Simulation summary

PBEsol ΔSCF on r²SCAN+rVV10 geometries run on W(110) (clean surface), surface W atom (bonded to 10 W, and to 2 F of the adsorbate; 0.1 Å above the adsorbate-free surface's top heavy atom) beside reacted ClF3 (split into Cl (on W) and 3 × F (on W)), surface concentration Γ = 0.88 nm⁻² (remark: its lab check passed, but had no case like this; other products may be lower) finished: W 4f7/2 binding energy (referenced to the Fermi level, calibrated to one measured line) = 31.51 eV, ΔBE(W 4f7/2) vs. the substrate peak = 0.12 eV
PBEsol + Landauer transport run on the (214) twin boundary in C11b MoSi2 (remark: the same calculation in r2SCAN missed its lab check on pure metals' clean boundaries; sensitive to the cell, as the crystal has few channels) finished: area-specific resistance = 9.93 fΩ m², mean electron reflectance = 59.7 %, ballistic Landauer conductance per unit area = 0.06016 ×10¹⁵ S/m²
HSE06-D3(BJ)//r²SCAN+rVV10 with a CCSD(T) cluster correction run on single-silanol-terminated (101) surface of α-cristobalite SiO2 with a hydroxyl density of 4.9 nm⁻², etch step (*O)3SiH + HF(g) + H2O(g) → (*O)2SiHF + *OH + H2O(g) (HF breaking the Si-O back bond, with H2O as the proton's relay), simulation cell of 1.63 nm² (remark: r2SCAN+rVV10 missed its lab check on barriers) finished: Ea (from the adsorbed state) = 1.33 eV, ΔE‡ measured from the separated reactants = 0.13 eV, E(TS) − E(adsorbed products) = 0.50 eV
r²SCAN molecular dynamics run on p(2×2) asymmetric-dimer model of clean Si(100), one impact of a neutral 15 eV Ar atom, perpendicular impact on a slab at 0 K, lateral offsets of 1.79 Å from an uppermost Si and 0.84 Å from Si lying 1.4 Å below the top, depth positive below the highest host atom (remark: one trajectory, not a mean) finished: instantaneous slab kinetic energy (t = 44.7 fs) = 2.08 eV, instantaneous slab kinetic energy (t = 53.8 fs) = 3.15 eV, instantaneous slab kinetic energy (t = 84.1 fs) = 5.19 eV, instantaneous slab kinetic energy (t = 108.1 fs) = 4.33 eV, instantaneous slab kinetic energy (t = 126.1 fs) = 4.00 eV, instantaneous slab kinetic energy (t = 162.1 fs) = 3.69 eV
r²SCAN-D4//ωB97X-D3(BJ) run on gaseous NbCl2, name: niobium dichloride (remark: the doublet is spin-contaminated, so the true gap may differ much) finished: ΔE_elec (doublet − quartet) = 0.51 eV
r²SCAN run on monoclinic ZrO2 (P21/c), Hg on Zr's site, net spin 1 μB at charge -1 and 0 μB at charge -2 (remark: one charge is never the lowest (negative U); the host also self-traps holes; from an extrapolated curve; such barriers missed their lab check, and real ones can be far lower) finished: classical hole capture barrier at charge -2 from the configuration coordinate diagram = 0.03 eV
r²SCAN run on interstitially incorporated Ir in amorphous Ru50Zr50, initially placed in the largest voids and relaxed, averaged over sites (remark: a learned potential made the glass) finished: QTAIM charge of Ir at the saddle point of the hop with the smallest migration barrier = -1.72 e, volume of the Bader basin of Ir at the easiest hop's saddle = 23.9 Å^3, local moment on the Ir atom at the top of the lowest migration barrier = 0.0 μ_B, closest-atom distance from Ir at the transition state of the lowest-barrier diffusion hop = 2.55 angstrom
PBEsol with a finer k-mesh on r²SCAN+rVV10 geometries run on (0001)-oriented wurtzite AlN between shorted (111)-oriented platinum electrodes, 10-cation-plane slab, fcc Pt epitaxially strained to the slab, atomically abrupt contacts, no domain walls (remark: the same calculation in r2SCAN+rVV10 missed its lab check; an electrode reconstructed; includes any change in the interface's bonding) finished: Φn(P away from electrode) − Φn(P toward electrode) = -0.04 eV
PBEsol on HSE06 geometries run on zircon-type hafnium silicate, N-H pair (N(O)–H(i)), charge +1, spin 1/2, about C1 symmetry, nucleus: O with 1 Si at 1.64 Å and 2 Hf at 2.12 to 2.31 Å, 2.77 Å from the atom with the most spin (remark: this charge is never the stable one) finished: isotropic ¹⁷O HFCC = -4.12 MHz, axial component of the ¹⁷O hyperfine tensor, (A∥ − A_iso)/2 = -6.13 MHz, Voronoi spin population of the atom = 0.037 electrons
HSE run on orthorhombic ScGe2 (scandium digermanide) (Cmcm, orthorhombic) (remark: not checked against measurements) finished: combined area of the spin-up and spin-down Fermi surfaces = 23.8 Å⁻², Fermi velocity averaged over the Fermi surface = 9.46 ×10⁵ m/s, electronic density of states at the Fermi energy, N(EF) = 0.316 states/(eV atom)
ωB97M-V//ωB97X-D3(BJ) run on the gas-phase dissociative ionization e⁻ + Ca(allyl)2 → Ca(allyl) + allyl⁺ + 2 e⁻ (remark: not checked against measurements) finished: thermochemical onset at 0 K = 10.64 eV
ωB97M-V//ωB97X-D3(BJ) run on the gas-phase dissociative ionization e⁻ + ZrCl4(thf) → ZrCl4 + THF⁺ + 2 e⁻, thf: tetrahydrofuran (remark: not checked against measurements) finished: thermochemical onset at 0 K = 10.20 eV
r²SCAN run on a-In–Ga–Zn–O with cation ratio In:Ga:Zn = 2:2:1, O atom (bonded to 1 In, 2 Ga and 1 Zn; 3.64 Å from the defect) at interstitial H (charge -1; as a hydroxyl; nearest metals Ga at 2.3 Å, In at 2.7 Å, Ga at 2.9 Å, In at 2.9 Å and Ga at 2.9 Å) (remark: such values missed their lab check; a learned potential made the glass; metals trap two of the electrons, and in HSE06 such forms are almost never as stable as charge +1) finished: ¹⁷O NMR quadrupolar coupling parameter C_Q = 3.61 MHz, η (EFG) = 0.41
r²SCAN on r²SCAN+rVV10 geometries run on a-Ga2O3, reaction Ga-O + H2O → Ga-OH + H-O of one molecule with one Ga-O bond, for one 1.93 Å Ga–O bond chosen for its low-energy transition state, attacked Ga coordinated by 4 O, leaving O by 3 Ga, Ga–O–Ga angles 93° and 137° to that bond (remark: the same calculation in r2SCAN+rVV10 missed its lab check on reaction energies; a learned potential made the glass; other bonds change too; the search is unsure in glasses with a metal; the molecule falls apart with no barrier) finished: energy of reaction from the separated gas molecule and glass, negative when energetically favored = -0.76 eV
HSE06 on r²SCAN geometries run on a-InGaO (In:Ga = 1:2), In atom (bonded to 5 O; 3.67 Å from the defect) at an O vacancy (charge 0; the missing O was bonded to 2 In and 2 Ga; nearest metals Ga at 1.8 Å, In at 1.8 Å, Ga at 2.2 Å, In at 2.8 Å and Ga at 3.5 Å) (remark: such values missed their lab check, which had only other elements; a learned potential made the glass; includes a lasting rearrangement of the glass) finished: C_Q (e²qQ/h) of ¹¹⁵In = 368 MHz
B3LYP-D4/C-PCM with 12 explicit outer waters run on [Al(C4H5NO4)(H2O)3]+ in water, octahedral, singlet, ligand bound by 1 amine N and 2 carboxyl O; ligand, in any protonation state: iminodiacetate finished: dav(Al–O_carboxyl) = 1.867 angstrom, dav(Al–N_amine) = 2.034 angstrom, average Al–OH₂ bond length = 1.921 angstrom, number of solute–H···OH₂ hydrogen bonds to the outer waters = 7, H-bond count with outer waters (solute as acceptor) = 3